First-principles data

| Formula | Space group | System | Functional | Formation energy [eV] |
|---|---|---|---|---|
| SnZnSeTe | Cm | v_{Te}×, 36-atom cell, from the pure elements | rVV10 | 1.2 |